First-principles data

the lanthanum germanide La5Ge3 (P63/mcm) was studied in vdW-DF2, where its net spin moment equals 0.00 μB/atom.

Mn2Mo3O8 (P63mc) was studied in r2SCAN+D4, where its net spin moment equals 0.00 μB/atom.